Calculated properties

formula; space group; theory; result
Ba2SrF6; Immm; DFT (r2SCAN); bulk modulus 65 GPa
CsTlHfF6; P312; DFT (r2SCAN); "mean Bader charge (Cs) 0.95 e; mean Bader charge (Tl) 0.90 e; mean Bader charge (Hf) 2.89 e; mean Bader charge (F) -0.79 e"
Li2SrUCl8; Cmmm; r2SCAN+U; "distance to the next valence band of its spin 0.08 eV; distance to the valence top of the other spin 0.92 eV"
tetragonal Ca2AuBi; P4/mmm; r2SCAN+rVV10; resistivity times mean free path along worst axis 53.3 ×10⁻¹⁶ Ω m²